{"formula": "Ag8Cu", "sg": "#162", "case": "(0001) face, d_slab = 13.9 Å", "xc": "DFT-LDA", "density of states within about 0.2 eV of the Fermi level [states/eV per atom]": 0.316}
{"formula": "Ca2CoNiO2", "sg": "#121", "xc": "r2SCAN meta-GGA", "remark": "doubtful: it includes the strain energy of another functional's geometry", "formation energy [eV/atom]": -1.5}